Rb2AgBr2Cl2 (No. 25) | r²SCAN+rVV10 | electron density of states mass: 12 m_e | effective density of conduction states at 300 K: 1.1e+21 per cm³ | distance to the next conduction band of its spin: 2.88 eV | hole mass: 3.6 m_e | hole density of states mass: 8.3 m_e | effective density of valence states at 300 K: 6e+20 per cm³